Computed values

As2PSr [C2/m]
functional: r²SCAN+rVV10
bulk modulus: 49 GPa

Al2Co3Mg4O16Sn3 [Cm]
functional: r²SCAN+U
bulk modulus: 136 GPa

Be2Sn2As3P [C2]
functional: r²SCAN
bulk modulus: 71 GPa

TiNb4Mo3 [Pmmm]
functional: r²SCAN
bulk modulus: 200 GPa

RhSc4Te [Pnma]
functional: r²SCAN+rVV10
bulk modulus: 81 GPa

hexagonal vanadium diboride
functional: r²SCAN
bulk modulus: 296 GPa
lab value: bulk modulus 286 GPa

O5PaV [C2/c]
functional: r²SCAN+U
bulk modulus: 33 GPa

Ga3GeRhY [Cmcm]
functional: r²SCAN
bulk modulus: 104 GPa

HfZrSeS5 [Pm]
functional: r²SCAN+rVV10
bulk modulus: 42 GPa

rock-salt titanium monoxide
functional: GGA-PBEsol
bulk modulus: 250 GPa

Gd2WO6 [P212121]
functional: r²SCAN+U
bulk modulus: 142 GPa

CrMn4Co10Ga5 [R-3m]
functional: r²SCAN
bulk modulus: 189 GPa